crystal; symmetry; theory; density [g/cm³]; mean distance to the nearest neighbour [Å]; lattice constant a [Å]; lattice constant c [Å]; mean distance from the Os site to its 2 nearest neighbours [Å]
Ba2OsN2; I4/mmm; r²SCAN; 7.153; 2.240; 4.205; 12.94; 1.822